According to DFT (r2SCAN), V3ScB8 (space group P6/mmm) has an electron-phonon resistivity at 300 K of 12.2 μΩ cm.